Computed values

DFT (PBEsol) run on hexagonal ReB2 [P63/mmc], +0.5% uniaxial strain along [0001] finished: ρ_0λ along c = 6.191 10⁻¹⁶ Ω m², energy relative to the unstrained structure = 0.711 meV atom⁻¹, uniaxial stress σ (positive in tension) = 5.110 GPa
WC run on hcp Ti, -3.6% (0001) biaxial strain finished: ρ_0λ along c = 9.457 10⁻¹⁶ Ω m²
DFT (PBEsol) run on tetragonal ZrGeSb [P4/nmm], lattice fixed to that of TiGeSb finished: ρ_0λ along c = 59.45 10⁻¹⁶ Ω m²
optB88-vdW run on hcp Re [P6₃/mmc] finished: ρ_0λ along c = 4.495 10⁻¹⁶ Ω m²
DFT (PBEsol) run on B1 ScAs, ε_biax = +2% in the (001) plane, all other strains zero finished: ρ_0λ along c = 39.11 10⁻¹⁶ Ω m², energy relative to the unstrained structure = 11.32 meV atom⁻¹, mean in-plane stress (negative in compression) = 4.348 GPa
DFT (PBEsol) run on hexagonal WC [P6̄m2], at a pressure of 5 GPa finished: ρ_0λ along c = 27.38 10⁻¹⁶ Ω m²
DFT (PBEsol) run on tetragonal InZnSb [P4/nmm] finished: ρ_0λ along c = 26.97 10⁻¹⁶ Ω m²
r2SCAN meta-GGA run on hexagonal LaGeSi [P6₃/mmc] finished: ρ_0λ along c = 13.27 10⁻¹⁶ Ω m²
DFT (PBEsol) run on trigonal AgCuSn₂ [P3m1] finished: ρ_0λ along c = 8.034 10⁻¹⁶ Ω m²
DFT (PBEsol) run on TaN [P-62m], at 9 GPa finished: ρ_0λ along c = 36.30 10⁻¹⁶ Ω m²
DFT (PBEsol) run on Ni3Si [Pm-3m], -0.8% uniaxial strain along [111] finished: ρ_0λ along c = 23.89 10⁻¹⁶ Ω m², energy relative to the unstrained structure = 0.773 meV atom⁻¹, uniaxial stress σ (positive in tension) = -3.011 GPa
DFT (PBEsol) run on AlB2-type ZrB2 [P6/mmm] finished: ρ_0λ along c = 25.87 10⁻¹⁶ Ω m²
DFT (PBEsol) run on C15 ZrMo₂ [Fd3̄m], ε_biax = +2.4% in the (001) plane, all other strains zero finished: ρ_0λ along c = 12.35 10⁻¹⁶ Ω m², energy relative to the unstrained structure = 27.06 meV atom⁻¹, mean in-plane stress (negative in compression) = 9.528 GPa
DFT (PBEsol) run on tetragonal YRh₂Si₂ [I4/mmm] finished: ρ_0λ along c = 10.95 10⁻¹⁶ Ω m²
r2SCAN meta-GGA run on ZrTi2N3 [I4/mmm] finished: ρ_0λ along c = 17.58 10⁻¹⁶ Ω m²
DFT (PBEsol) run on trigonal AlCu [P3m1] finished: ρ_0λ along c = 9.621 10⁻¹⁶ Ω m²